DFT results

a-HfO2 on monolayer WSe2, W atom (bonded to 1 H at 1.86 Å and 5 Se at 2.50 to 2.53 Å; bonded to the added H; 3.1 Å into the monolayer WSe2 from the other interface) at a Se vacancy with added 2 H (charge -1; spin moment 1 μB; 2.0 Å into the monolayer WSe2 from the interface) in a stack
functional: PBEsol ΔSCF on HSE06+D3(BJ) geometries
remark: atoms' shifts narrowly missed their lab check; one small model of the interface
initial-state part of the W 4f shift (relative to the mean line inside the monolayer WSe2 without the defect): -0.47 eV
final-state (screening) part of the W 4f shift (relative to the mean line inside the monolayer WSe2 without the defect): 0.00 eV